Computed values

PET-OMat-S (machine-learned potential) run on Ni4Pd3Fe (#139) finished: lowest optical phonon at the zone centre (negative if imaginary) = 112.0 cm⁻¹